ωB97X-D3(BJ) predicts that the transition state of the gas-phase protolysis WCl5 + CH3CH2OH → W(CH3CH2O)Cl4 + HCl (doublet path) has a W-Cl distance (breaking bond) of 2.62 Å, a MBO(W–Cl) for the breaking bond of 0.48, a H-O distance (breaking bond) of 1.35 Å, a MBO(H–O) for the breaking bond of 0.27, a forming W–O bond length of 1.96 Å and a Mayer bond order between the bond-forming W and O atoms of 0.84.
ωB97X-D3(BJ) gives the encounter complex in the gas-phase protolytic reaction of W(NH<sub>2</sub>)<sub>3</sub>Cl<sub>3</sub> with NH<sub>3</sub> yielding W(NH<sub>2</sub>)<sub>4</sub>Cl<sub>2</sub> and HCl (S = 0) a W–Cl distance (bond broken in the reaction) of 2.47 Å, a MBO(W–Cl) for the bond broken during the reaction of 0.79, a H–N distance (bond broken in the reaction) of 1.01 Å, a MBO(H–N) for the bond broken during the reaction of 0.94, a W-N internuclear distance for the bond formed in going from reactants to products of 2.29 Å and a W-N Mayer bond order (bond formed by the reaction) of 0.53.
ωB97X-D3(BJ) predicts that a gas-phase ligand-exchange intermediate (reactants WH(O)Cl<sub>3</sub> + BH<sub>3</sub>, products WH<sub>2</sub>(O)Cl<sub>2</sub> + BH<sub>2</sub>Cl) (total spin 0, having both the existing and the new bonds) has a W–Cl distance (bond broken in the reaction) of 2.60 Å, a MBO(W–Cl) for the bond broken during the reaction of 0.41, a B–H distance (bond broken in the reaction) of 1.35 Å, a MBO(B–H) for the bond broken during the reaction of 0.43, a W-H internuclear distance for the bond formed in going from reactants to products of 1.82 Å and a W-H Mayer bond order (bond formed by the reaction) of 0.48.